[OFR2] AgRa₂ReS₂O₄ (space group No. 139) (remark: doubtful: the cell and its end members may not have kept one structure): alloy formation enthalpy from the Fm3̄m parent compounds AgRa₂ReO₆ and AgRa₂ReS₆ = 64.83 meV/atom